Computed values

DFT (PBEsol) gives Si (space group Fd-3m, no. 227) (under a constant hydrostatic tension of 2 GPa, in tension along [111], other stresses relaxed, stress and strain counted from the hydrostatic state) a true stress in tension at 15% strain of 17.7 GPa, a true stress in tension at 17.5% strain of 18.1 GPa, a true stress in tension at 20% strain of 18.0 GPa and a true stress in tension at 22.5% strain of 17.1 GPa. DFT (PBEsol) gives an ordered alloy with boron at a site fraction x = 1/8 on the aluminum sublattice of AlN (space group P63mc, no. 186) (wurtzite structure, neutral Al7BN8 cell of symmetry P3m1, in tension along [0001], other stresses relaxed) (remark: past the peak, where the crystal may have given way) a true stress in tension at 10.3% strain of 23.4 GPa.